First-principles data

Compound & Case & Method & Remark & Result \\
\hline
a-In-Zn-O (cation ratio In:Zn = 1:2) & Zn atom (neighbours O at 1.97, 1.98 and 1.99 Å; H at 1.63 Å; nearest metal Zn at 2.85 Å; 1.63 Å from the defect) at an O vacancy holding one H (charge -1; as H on metal; the missing O was bonded to 5 Zn; nearest metals Zn at 1.8 Å, Zn at 1.9 Å, Zn at 2.1 Å, Zn at 2.2 Å and Zn at 2.3 Å) & DFT-r2SCAN & such values missed their lab check; a learned potential made the glass; it may ionize in a larger cell; metals trap two of the electrons, and in HSE06 such forms are almost never as stable as charge +1; the sign means little, as η is near 1 & ⁶⁷Zn quadrupole coupling C_Q (eQV_zz/h) 15.2 MHz; asymmetry parameter η of the electric field gradient tensor 0.91 \\
amorphous In-Zn oxide (In:Zn = 1:5) & Zn atom (bonded to 4 O; 3.38 Å from the defect) at an O vacancy with one H 2.6 Å away (charge +1; as H on metal; the missing O was bonded to 1 In and 3 Zn; the metals nearest to the vacant site are Zn at 2.4 Å, Zn at 2.6 Å, Zn at 2.7 Å, In at 2.9 Å and Zn at 3.1 Å) & DFT-r2SCAN & such values missed their lab check; a learned potential made the glass; includes a lasting rearrangement of the glass & ⁶⁷Zn quadrupole coupling C_Q (eQV_zz/h) -21.2 MHz; asymmetry parameter η of the electric field gradient tensor 0.82 \\
a-Ga-Zn-O (cation ratio Ga:Zn = 1:5) & Zn atom (with a share of the trapped electrons; neighbours O at 1.99, 2.01 and 2.13 Å; nearest metal Zn at 2.48 Å; 1.72 Å from the defect) at an O vacancy holding one H (charge -1; as H on metal; the missing O was bonded to 4 Zn; nearest metals Zn at 1.6 Å, Zn at 1.7 Å, Zn at 1.7 Å, Zn at 2.2 Å and Zn at 3.5 Å) & HSE06 on r²SCAN geometries & such values missed their lab check; a learned potential made the glass; metals trap two of the electrons, and in HSE06 such forms are almost never as stable as charge +1 & ⁶⁷Zn quadrupole coupling C_Q (eQV_zz/h) 18.7 MHz; asymmetry parameter η of the electric field gradient tensor 0.73 \\
a-Ga-Zn-O (cation ratio Ga:Zn = 1:1) & Zn atom (bonded to 4 O at 1.96 to 1.99 Å), defect-free quenched configuration #4 & r²SCAN with semicore states & such values missed their lab check; a learned potential made the glass & ⁶⁷Zn quadrupole coupling C_Q (eQV_zz/h) -8.0 MHz \\